Computed values

r2SCAN+rVV10 run on Ca₂Al(OH)₆Br·2H₂O (No. 2) finished: number of electrons in occupied 3p states per Al atom = 0.7, DOS-weighted average of E − E_VBM over occupied Al 3p states = -3.86 eV, number of electrons in occupied 2p states per O atom = 5.1, DOS-weighted average of E − E_VBM over occupied O 2p states = -2.40 eV, number of electrons in occupied 1s states per H atom = 0.3, DOS-weighted average of E − E_VBM over occupied H 1s states = -5.71 eV
DFT (r2SCAN) run on Fe₂Pt₂Cu (No. 12) finished: number of electrons in occupied 3d states per Fe atom = 6.5, EF-referenced center of mass of the occupied Fe 3d partial DOS = -3.39 eV, number of electrons in occupied 5d states per Pt atom = 9.1, EF-referenced center of mass of the occupied Pt 5d partial DOS = -3.80 eV, number of electrons in occupied 3d states per Cu atom = 9.7, EF-referenced center of mass of the occupied Cu 3d partial DOS = -2.88 eV
r2SCAN+rVV10 run on KLiTlBr3 (P21/m) finished: number of electrons in occupied 3p states per K atom = 6.0, DOS-weighted average of E − E_VBM over occupied K 3p states = -12.35 eV, number of electrons in occupied 6s states per Tl atom = 1.9, DOS-weighted average of E − E_VBM over occupied Tl 6s states = -3.28 eV, number of electrons in occupied 6p states per Tl atom = 0.8, number of electrons in occupied 4p states per Br atom = 5.6
DFT (r2SCAN) run on Ba₂PdTaO₆ (No. 225) finished: number of electrons in occupied 2p states per O atom = 5.1, EF-referenced center of mass of the occupied O 2p partial DOS = -3.54 eV
DFT (r2SCAN) run on CuCo₄GaS₈ (No. 216) finished: number of electrons in occupied 4p states per Ga atom = 1.7, number of electrons in occupied 3p states per S atom = 4.6, DOS-weighted average of E − E_VBM over occupied S 3p states = -3.86 eV
DFT (r2SCAN) run on Sc5Zr4 (I4/mmm) finished: number of electrons in occupied 3d states per Sc atom = 1.8, EF-referenced center of mass of the occupied Sc 3d partial DOS = -1.02 eV, number of electrons in occupied 4d states per Zr atom = 3.2, EF-referenced center of mass of the occupied Zr 4d partial DOS = -1.27 eV
r2SCAN+rVV10 run on BaAg₂GeSe₂S₂ (No. 5) finished: number of electrons in occupied 4d states per Ag atom = 9.8, DOS-weighted average of E − E_VBM over occupied Ag 4d states = -4.29 eV, number of electrons in occupied 5p states per Ba atom = 6.0, DOS-weighted average of E − E_VBM over occupied Ba 5p states = -13.59 eV, number of electrons in occupied 4s states per Ge atom = 1.2, DOS-weighted average of E − E_VBM over occupied Ge 4s states = -11.06 eV
r2SCAN+U run on K₂Fe(HPO₄)(H₂PO₄)F₂ (No. 4) finished: number of electrons in occupied 3p states per K atom = 6.0, DOS-weighted average of E − E_VBM over occupied K 3p states = -10.78 eV, number of electrons in occupied 3d states per Fe atom = 5.5, DOS-weighted average of E − E_VBM over occupied Fe 3d states = -5.65 eV, number of electrons in occupied 1s states per H atom = 0.4, DOS-weighted average of E − E_VBM over occupied H 1s states = -7.64 eV
DFT (r2SCAN) run on ScTi₆Sn₄ (No. 166) finished: number of electrons in occupied 3d states per Sc atom = 1.9, EF-referenced center of mass of the occupied Sc 3d partial DOS = -1.55 eV, number of electrons in occupied 3d states per Ti atom = 2.9, EF-referenced center of mass of the occupied Ti 3d partial DOS = -1.53 eV, number of electrons in occupied 5s states per Sn atom = 1.4, EF-referenced center of mass of the occupied Sn 5s partial DOS = -7.98 eV
DFT (r2SCAN) run on Hf₅Nb (No. 189) finished: number of electrons in occupied 5d states per Hf atom = 3.0, EF-referenced center of mass of the occupied Hf 5d partial DOS = -1.91 eV, number of electrons in occupied 4d states per Nb atom = 4.3, EF-referenced center of mass of the occupied Nb 4d partial DOS = -1.84 eV
DFT (r2SCAN) run on rhombohedral BiAlO₃ (No. 161) finished: number of electrons in occupied 6s states per Bi atom = 1.8, DOS-weighted average of E − E_VBM over occupied Bi 6s states = -8.04 eV, number of electrons in occupied 6p states per Bi atom = 1.3, DOS-weighted average of E − E_VBM over occupied Bi 6p states = -3.52 eV, number of electrons in occupied 3p states per Al atom = 0.7, DOS-weighted average of E − E_VBM over occupied Al 3p states = -4.45 eV
DFT (r2SCAN) run on TcAl₁₂ (No. 204) finished: number of electrons in occupied 4d states per Tc atom = 6.5, EF-referenced center of mass of the occupied Tc 4d partial DOS = -2.61 eV, number of electrons in occupied 3p states per Al atom = 2.1, EF-referenced center of mass of the occupied Al 3p partial DOS = -4.12 eV
DFT (r2SCAN) run on Zr₆AlP₂ (No. 189) finished: number of electrons in occupied 4d states per Zr atom = 3.1, EF-referenced center of mass of the occupied Zr 4d partial DOS = -1.64 eV, number of electrons in occupied 3p states per Al atom = 2.3, EF-referenced center of mass of the occupied Al 3p partial DOS = -1.85 eV, number of electrons in occupied 3p states per P atom = 3.8, EF-referenced center of mass of the occupied P 3p partial DOS = -3.81 eV
DFT (r2SCAN) run on ScAl2Ge (I4/mmm) finished: number of electrons in occupied 4p states per Ge atom = 2.7, EF-referenced center of mass of the occupied Ge 4p partial DOS = -3.31 eV
r2SCAN+rVV10 run on K3AlTe3 (P21/c) finished: number of electrons in occupied 3p states per K atom = 6.0, DOS-weighted average of E − E_VBM over occupied K 3p states = -13.73 eV, number of electrons in occupied 3p states per Al atom = 1.9, number of electrons in occupied 5s states per Te atom = 1.7, DOS-weighted average of E − E_VBM over occupied Te 5s states = -9.87 eV, number of electrons in occupied 5p states per Te atom = 4.9
DFT (r2SCAN) run on Ca₂MgTcO₆ (No. 14) finished: number of electrons in occupied 4d states per Tc atom = 4.4, EF-referenced center of mass of the occupied Tc 4d partial DOS = -5.68 eV, number of electrons in occupied 2p states per O atom = 5.1, EF-referenced center of mass of the occupied O 2p partial DOS = -3.65 eV
r2SCAN+rVV10 run on SnPo (R3m) finished: number of electrons in occupied 5s states per Sn atom = 1.9, DOS-weighted average of E − E_VBM over occupied Sn 5s states = -6.59 eV, number of electrons in occupied 5p states per Sn atom = 2.1, DOS-weighted average of E − E_VBM over occupied Sn 5p states = -3.17 eV, number of electrons in occupied 6p states per Po atom = 4.2, DOS-weighted average of E − E_VBM over occupied Po 6p states = -2.86 eV
DFT (r2SCAN) run on PtAuGa₂ (No. 12) finished: number of electrons in occupied 4p states per Ga atom = 2.0, EF-referenced center of mass of the occupied Ga 4p partial DOS = -4.05 eV
DFT (r2SCAN) run on Sc₂ZrRh₃Ge₃ (No. 38) finished: number of electrons in occupied 3d states per Sc atom = 1.8, EF-referenced center of mass of the occupied Sc 3d partial DOS = -2.30 eV, number of electrons in occupied 4d states per Zr atom = 3.0, EF-referenced center of mass of the occupied Zr 4d partial DOS = -2.62 eV, number of electrons in occupied 4d states per Rh atom = 8.3, EF-referenced center of mass of the occupied Rh 4d partial DOS = -2.93 eV
DFT (r2SCAN) run on La₂NiIr₃Si₄ (No. 115) finished: number of electrons in occupied 5d states per La atom = 2.3, EF-referenced center of mass of the occupied La 5d partial DOS = -2.99 eV, number of electrons in occupied 4f states per La atom = 0.2, EF-referenced center of mass of the occupied La 4f partial DOS = -2.12 eV, number of electrons in occupied 3d states per Ni atom = 8.8, EF-referenced center of mass of the occupied Ni 3d partial DOS = -2.29 eV
DFT (r2SCAN) run on Y₆Zn₂S (No. 14) finished: number of electrons in occupied 4d states per Y atom = 2.2, EF-referenced center of mass of the occupied Y 4d partial DOS = -1.42 eV, number of electrons in occupied 3d states per Zn atom = 9.9, EF-referenced center of mass of the occupied Zn 3d partial DOS = -7.18 eV, number of electrons in occupied 3p states per S atom = 4.6, EF-referenced center of mass of the occupied S 3p partial DOS = -5.14 eV
DFT (r2SCAN) run on Ni₇GaB₂ (No. 139) finished: number of electrons in occupied 3d states per Ni atom = 8.8, EF-referenced center of mass of the occupied Ni 3d partial DOS = -2.03 eV, number of electrons in occupied 4s states per Ga atom = 1.3, EF-referenced center of mass of the occupied Ga 4s partial DOS = -7.70 eV, number of electrons in occupied 4p states per Ga atom = 2.5, EF-referenced center of mass of the occupied Ga 4p partial DOS = -4.25 eV
DFT (r2SCAN) run on Y3PdAl3Sn2 (P-62m) finished: number of electrons in occupied 4d states per Y atom = 2.2, EF-referenced center of mass of the occupied Y 4d partial DOS = -2.46 eV, number of electrons in occupied 4d states per Pd atom = 9.2, EF-referenced center of mass of the occupied Pd 4d partial DOS = -4.04 eV, number of electrons in occupied 3p states per Al atom = 2.2, EF-referenced center of mass of the occupied Al 3p partial DOS = -3.40 eV
r2SCAN+rVV10 run on C₁₈H₂₈CuN₆O₁₀ (No. 2) finished: number of electrons in occupied 2p states per N atom = 3.3, DOS-weighted average of E − E_VBM over occupied N 2p states = -6.80 eV, number of electrons in occupied 1s states per H atom = 0.6, DOS-weighted average of E − E_VBM over occupied H 1s states = -7.02 eV, number of electrons in occupied 3d states per Cu atom = 9.3, DOS-weighted average of E − E_VBM over occupied Cu 3d states = -2.16 eV